TaNb2Sb3 [Imm2], at 3 GPa by r²SCAN => V/N 21 Å3/atom
RbBeSb [P-6m2] by PET-OMAD-S (machine-learned potential) => minimum optical phonon frequency ω_min at the Γ point (imaginary modes negative) 70.94 cm⁻¹, directionally averaged lattice thermal conductivity κL at 300 K 3.981 W m⁻¹ K⁻¹, κ_lat ⊥ c at 300 K 5.366 W m⁻¹ K⁻¹, lattice thermal conductivity κL along c at 300 K 1.212 W m⁻¹ K⁻¹, directionally averaged lattice thermal conductivity at 300 K without isotope scattering 4.008 W m⁻¹ K⁻¹